Computed values

| Crystal | Symmetry | Functional | ΔEf [eV atom⁻¹] |
|---|---|---|---|
| Y₂LaP₃ | Immm | r2SCAN | -1.83 |
| VTlO₂F₂ | P2₁/m | r2SCAN | -2.45 |
| Bi₆Al₂Ca₅ | Pbam | r2SCAN+rVV10 | -0.76 |
| W₈Nb₂Ta | C2/m | r2SCAN | -0.06 |